Simulation summary

PBEsol on HSE06 geometries run on B4 zinc oxide, pair made of N at the O position and Cu at the Zn position, charge -1, spin 1/2, about C3v symmetry, nucleus: Zn with 4 O at 1.95 to 1.99 Å, 3.22 Å from the atom with the most spin, mean of 6 alike (remark: the isotropic part lacks core polarization) finished: ⁶⁷Zn isotropic hyperfine interaction A_iso = -1.76 MHz, b(⁶⁷Zn) (hyperfine convention A∥ = a + 2b) = 0.09 MHz
HISS run on N substituting for O, with F added, near the a-Al2O3/a-InGaZnO4 interface, 2.5 angstroms inside the InGaZnO4 (amorphous) from interface 1 (remark: one site in one model; includes a wider rearrangement of the stack; an unsure charge correction; not checked against measurements) finished: energy change on passivation from HF, evolving 1/2 H2, with the Fermi level at midgap of amorphous InGaZnO4 (exothermic < 0) = 0.80 eV
HSE06-D3(BJ)//r²SCAN+rVV10 with a ωB97M-V cluster correction run on H-Si(110) surface with each top Si atom singly terminated, etch step (*Si)(*SiH)Si(OH)2 + HF(g) → (*Si)SiF(OH)2 + *SiH2 (HF breaking the Si-Si chain bond; once the site has reacted with 1 H2O), 1.25 nm² surface cell (remark: not checked against measurements) finished: E_ads = E(surface + reactant) − E(surface) − E(reactant) = -0.49 eV, ΔE (separated reactants → product) = -0.66 eV
RPBE on rescaled rev-vdW-DF2 geometries run on Rh in place of one Ta atom 4.6 Å below the Ta(110) surface (remark: the same calculation in rev-vdW-DF2 missed its lab check on pure metals) finished: substitution energy E_sub (Rh on the Ta site, elemental solid reference states) = -1.32 eV
HSE06 on r²SCAN geometries run on amorphous In-Ga-Zn-O (In:Ga:Zn = 5:1:3), Zn atom (bonded to 4 O; 3.13 Å from the defect) at an O vacancy (charge +2; the missing O was bonded to 3 In and 1 Zn; nearest metals Zn at 2.1 Å, In at 2.5 Å, In at 2.6 Å, In at 2.8 Å and Zn at 3.1 Å) (remark: such values missed their lab check; a learned potential made the glass; includes a lasting rearrangement of the glass) finished: ⁶⁷Zn quadrupolar coupling constant C_Q = -6.0 MHz
HSE06 run on HfSiO4 (I41/amd), N on O's site next to a vacancy of O, in its lowest form at each charge (remark: not checked against measurements) finished: lowest principal elastic dipole moment at charge -1 and E_F = E_v (positive sign: defect expands the lattice) = -3.4 eV, intermediate principal double-force moment of the defect (elastic dipole, positive = expansive), charge -1, Fermi level at the top of the valence band = 0.2 eV, elastic dipole tensor, max. principal value (q = -1, E_F at VBM, > 0 for expansion) = 0.3 eV
ωB97M-V//ωB97X-D3(BJ) run on gas-phase conversion of Sn(CH3O)3Cl to Sn(CH3O)4 via protonolysis by CH3OH with release of HCl finished: enthalpy change of the reaction at 298 K = 64.5 kJ mol⁻¹, Gibbs free energy of the products relative to the reactants at 100 °C and 1 bar = 70.3 kJ mol⁻¹, Gibbs free energy of the products relative to the reactants at 200 °C and 1 bar = 72.6 kJ mol⁻¹, Gibbs free energy of the products relative to the reactants at 300 °C and 1 bar = 74.9 kJ mol⁻¹, Gibbs free energy of the products relative to the reactants at 400 °C and 1 bar = 77.3 kJ mol⁻¹
r²SCAN+rVV10 run on Pca21 HfO2 with N replacing 3.12% of the anions and H replacing 3.12% of the anions, unstrained Hf32O60N2H2 supercell finished: mean strain-clamped static permittivity, electronic plus ionic = 20.7, static dielectric constant for E ∥ a (long axis), clamped cell = 18.7, strain-clamped static dielectric constant ε_bb = 21.7, κ along the polar axis c (static, fixed strain) = 21.8
non-spin-polarized r²SCAN+rVV10//rev-vdW-DF2 in VASP run on reaction AlH2(N(CH3)2)* → AlH2* + N(CH3)2* on NiAl(100) (remark: the same calculation in rev-vdW-DF2 missed its lab check; these minima needn't be the lowest) finished: forward barrier height from the neighbouring reactant-side minimum to the transition state = 0.913 eV, reverse activation barrier from the local minimum immediately after the transition state = 0.458 eV
PW6B95-D3(BJ)//ωB97X-D3(BJ) run on intermediate of the vapour-phase ligand exchange HfF4 + Al(N(CH3)2)3 -> Hf(N(CH3)2)F3 + Al(N(CH3)2)2F, singlet state, old and new bonds both present (remark: not checked against measurements) finished: ΔH(298 K) relative to separated reactants = -218.6 kJ mol⁻¹
LAK on r²SCAN geometries run on amorphous In-Ga-Zn oxide (In:Ga:Zn = 5:1:6), Ga atom (bonded to 4 O; 3.91 Å from the defect) at an O vacancy (charge 0; the missing O was bonded to 2 In and 2 Zn; nearest metals In at 1.8 Å, In at 1.9 Å, Zn at 2.0 Å, Zn at 2.6 Å and Ga at 3.7 Å) (remark: such values missed their lab check; a learned potential made the glass) finished: ⁷¹Ga C_Q = -8.9 MHz
LAK on r²SCAN geometries run on amorphous oxide of Ga and Zn in the atomic ratio 1:5, Zn atom (bonded to 4 O; 3.18 Å from the defect) at an O vacancy (charge 0; the missing O was bonded to 1 Ga and 2 Zn; nearest metals Ga at 1.5 Å, Zn at 1.5 Å, Zn at 1.8 Å, Ga at 3.1 Å and Zn at 3.2 Å) (remark: such values missed their lab check; a learned potential made the glass) finished: ⁶⁷Zn quadrupolar coupling constant C_Q = 42.4 MHz